The reaction HfCl4 → HfCl4* (between the inhibitors) at a full inhibitor layer of aniline (bound by aniline + OH* → C6H6N* + H2O; 3.6 per nm²) on native cobalt oxide, modelled as wurtzite CoO(0001) with 5.7 bridging OH/nm² (1.40 nm² cell) was studied in rev-vdW-DF2//r2SCAN+rVV10 (remark: not checked against measurements; this method nearly closes the oxide's gap), where its energy of the adsorbed products relative to the separated reactants equals -2.02 eV. Within optB88-vdW//r2SCAN+rVV10, the reaction O-H* + MoO2Br2 → O-MoOBr2(OH)* on amorphous SiO2 surface with an OH density of 4.1 nm⁻² (1.45 nm² cell) (remark: not checked against measurements; one patch of a glass that a learned potential made; the slab has a lower form) is found to have an energy of the adsorbed products relative to the separated reactants of -0.39 eV. The reaction Ge-H* + aniline → Ge-NHPh* + H2 on Si0.5Ge0.5(100), with OH on each dimer's Si and H on its Ge, on alternate sides of the row (1.22 nm² cell) was studied in optB88-vdW//r2SCAN+rVV10 (remark: not checked against measurements; one random arrangement of the alloy), where its energy of the adsorbed products relative to the separated reactants equals -0.51 eV, its ΔE_rxn (separated reactants → separated products) equals -0.41 eV and its desorption energy E_des of the gas-phase product equals 0.11 eV. Within optB88-vdW//rev-vdW-DF2, CNH2* dissociation to CNH* + H* at the (111) surface of copper (remark: not checked against measurements) is found to have a reaction energy with each species adsorbed separately of 0.09 eV.